{"compound": "monoclinic FeTi6SbO16", "space_group": "P2", "method": "r²SCAN+U", "rigidity modulus [GPa]": 100, "Young's modulus [GPa]": 260}
{"compound": "monoclinic TaNb2TeIBr3Cl3", "space_group": "Cm", "method": "r²SCAN+rVV10", "rigidity modulus [GPa]": 15, "Young's modulus [GPa]": 38}
{"compound": "hexagonal TaWC2", "space_group": "P63/mmc", "method": "DFT (r2SCAN)", "rigidity modulus [GPa]": 171, "Young's modulus [GPa]": 444}
{"compound": "trigonal ScAlTeO6", "space_group": "P-31c", "method": "DFT (r2SCAN)", "rigidity modulus [GPa]": 103, "Young's modulus [GPa]": 261}
{"compound": "monoclinic BaAg9", "space_group": "C2/m", "method": "DFT-PBEsol", "rigidity modulus [GPa]": 19, "Young's modulus [GPa]": 53}
{"compound": "trigonal Ta5NbC3", "space_group": "P31m", "method": "DFT (r2SCAN)", "rigidity modulus [GPa]": 145, "Young's modulus [GPa]": 368}
{"compound": "alpha-GeS", "method": "r²SCAN+D4", "rigidity modulus [GPa]": 24.8, "Young's modulus [GPa]": 58.4}
{"compound": "monoclinic Tm5Pb3Ge", "space_group": "C2/m", "method": "DFT (r2SCAN)", "rigidity modulus [GPa]": 34, "Young's modulus [GPa]": 87}
{"compound": "tetragonal SrCuSF", "space_group": "P4/nmm", "method": "DFT (r2SCAN)", "rigidity modulus [GPa]": 37, "Young's modulus [GPa]": 95}
{"compound": "triclinic Sr2Sn2V4WMoO22", "space_group": "P1", "method": "DFT (r2SCAN)", "rigidity modulus [GPa]": 28, "Young's modulus [GPa]": 74}
{"compound": "Sb8O8BrCl3F4", "space_group": "P1", "method": "r²SCAN+rVV10", "rigidity modulus [GPa]": 11, "Young's modulus [GPa]": 30}
{"compound": "cubic Ta3Ru", "space_group": "Fm-3m", "method": "DFT (r2SCAN)", "rigidity modulus [GPa]": 85, "Young's modulus [GPa]": 229}